hexagonal PtSn by optB88-vdW -> calculated VBM–CBM gap 0.00 eV; vs measured: band gap = 0 eV (B8_1, a metal, no gap)
TaGe (F-43m) by PW91 -> near-Fermi-level density of states (DOS, window half-width ≈ 0.2 eV) 0.821 states/eV per atom, mean Fermi speed 3.832 10⁵ m/s
NaLaTi2O6 (P4/mmm) by DFT-PBEsol (remark: doubtful) -> directional harmonic mean hole mass ⟨1/m_h*⟩⁻¹ 1.216 m0
ordered Ta0.25Nb0.75O2 (Cmmm), under uniaxial strain of +1% in the [001] direction by DFT-r2SCAN -> average volume per atom 11.8 Å3/atom